{"formula": "monoclinic SnCdI2Br2", "sg": "C2/m, #12", "xc": "rev-vdW-DF2", "excess enthalpy over a mechanical mixture of C2/m CdSnBr4 and C2/m CdSnI4 [meV atom⁻¹]": 9.596, "hole effective mass (harmonic mean over directions) [m₀]": 0.965}